Simulation summary

Within PBEsol+SOC, cubic InSn (Pm-3m, cubic) is found to have a D(E) averaged from about 0.2 eV below to about 0.2 eV above E_F of 0.510 states/eV per atom and a Fermi velocity averaged over the Fermi surface of 13.01 10⁵ m/s.

Al was studied in rev-vdW-DF2, where its D(E) averaged from about 0.2 eV below to about 0.2 eV above E_F equals 0.395 states/eV per atom, its Fermi velocity averaged over the Fermi surface equals 15.13 10⁵ m/s, its VRH shear modulus G equals 26.57 GPa, its VRH-averaged elastic modulus E equals 71.10 GPa, its elastic stiffness constant C11 equals 103.7 GPa and its elastic stiffness constant C12 equals 57.76 GPa. When Al (Fm-3m) is measured, the shear modulus is 26 GPa (fcc), the Young's modulus is 71 GPa (in tension), the C11 is 108 GPa (fcc, single crystal, 298 K) and the C12 is 62 GPa (fcc).

tetragonal RuNiAl2 (P4/mmm, tetragonal) (-1% uniaxial strain parallel to [100]) was studied in GGA-PBEsol, where its D(E) averaged from about 0.2 eV below to about 0.2 eV above E_F equals 0.348 states/eV per atom, its Fermi velocity averaged over the Fermi surface equals 5.325 10⁵ m/s, its strain energy equals 0.794 meV atom⁻¹ and its σ_uniaxial (tensile > 0) equals -2.217 GPa.

Within r2SCAN meta-GGA, orthorhombic TaSiCSn (Pmm2, orthorhombic) (-1% uniaxial strain parallel to [001]) is found to have a D(E) averaged from about 0.2 eV below to about 0.2 eV above E_F of 0.592 states/eV per atom.

cubic Ti (Fm-3m, cubic) was studied in GGA-PBEsol, where its D(E) averaged from about 0.2 eV below to about 0.2 eV above E_F equals 1.647 states/eV per atom, its Fermi velocity averaged over the Fermi surface equals 3.575 10⁵ m/s, its VRH shear modulus G equals 37.25 GPa, its VRH-averaged elastic modulus E equals 100.8 GPa, its energy relative to hcp equals 56.43 meV atom⁻¹ and its Hill-averaged Poisson ratio equals 0.353. As measured, Ti (P63/mmc) has a shear modulus of 44.8 GPa (polycrystal, annealed) and a Poisson's ratio of 0.321 (isotropic). As measured, Ti (alpha, P63/mmc) has a Young's modulus of 105 GPa (polycrystal).

Within DFT-LDA, orthorhombic RuB2 (under biaxial strain of +1.6% in the (001) plane) is found to have a D(E) averaged from about 0.2 eV below to about 0.2 eV above E_F of 0.218 states/eV per atom.

Within r2SCAN meta-GGA, epsilon-Ti2N is found to have a D(E) averaged from about 0.2 eV below to about 0.2 eV above E_F of 0.453 states/eV per atom, a VRH shear modulus G of 121.8 GPa, a VRH-averaged elastic modulus E of 307.8 GPa, an elastic stiffness constant C11 of 309.2 GPa, an elastic stiffness constant C12 of 214.4 GPa and an elastic stiffness constant C13 of 110.3 GPa.

Within MS2, cubic AuAg (Pm-3m, cubic) is found to have a D(E) averaged from about 0.2 eV below to about 0.2 eV above E_F of 0.292 states/eV per atom and an energy relative to the CuPt-type phase of 33.15 meV atom⁻¹.

Within r2SCAN meta-GGA, orthorhombic ScCrH2 (Pmmm, orthorhombic) (-1% uniaxial strain parallel to [001]) is found to have a D(E) averaged from about 0.2 eV below to about 0.2 eV above E_F of 0.283 states/eV per atom, a Fermi velocity averaged over the Fermi surface of 3.642 10⁵ m/s, a DOS spin polarization near E_F of -8.58 % and a maximum spin magnetic moment on a single atom of 2.853 μB.

Within r2SCAN meta-GGA, trigonal GaVC2 (P3m1, trigonal) (remark: doubtful: it relaxed to a cell whose proportions differ from the given one's by over 8%) is found to have a D(E) averaged from about 0.2 eV below to about 0.2 eV above E_F of 0.211 states/eV per atom.

Within LAK, orthorhombic Sr2HfNbO6 (Pmmm, orthorhombic) is found to have a D(E) averaged from about 0.2 eV below to about 0.2 eV above E_F of 0.250 states/eV per atom.

orthorhombic AgCo3 (Pmmm, orthorhombic) was studied in GGA-PBEsol, where its D(E) averaged from about 0.2 eV below to about 0.2 eV above E_F equals 1.120 states/eV per atom, its Fermi velocity averaged over the Fermi surface equals 2.695 10⁵ m/s, its DOS spin polarization near E_F equals -72.36 %, its VRH shear modulus G equals 71.91 GPa, its VRH-averaged elastic modulus E equals 190.3 GPa and its maximum spin magnetic moment on a single atom equals 1.680 μB.

Within GGA-PBE, orthorhombic Hg4S2SeTe (Pmmm, orthorhombic) is found to have a D(E) averaged from about 0.2 eV below to about 0.2 eV above E_F of 0.489 states/eV per atom.

Pb5Sb (R32) was studied in SCAN, where its D(E) averaged from about 0.2 eV below to about 0.2 eV above E_F equals 0.460 states/eV per atom.

Within DFT-LDA, PtNi3Si4 (R3) (+1.6% uniaxial strain along [0001]) is found to have a D(E) averaged from about 0.2 eV below to about 0.2 eV above E_F of 0.381 states/eV per atom.

tetragonal MoGeSi (I4mm, tetragonal) (-0.75% uniaxial strain parallel to [001]) was studied in GGA-PBE, where its D(E) averaged from about 0.2 eV below to about 0.2 eV above E_F equals 0.109 states/eV per atom, its strain energy equals 0.807 meV atom⁻¹ and its σ_uniaxial (tensile > 0) equals -2.635 GPa.